Within rVV10, C$_{13}$H$_{6}$F$_{4}$O$_{4}$S [No. 19] is found to have a bulk modulus of 15 GPa.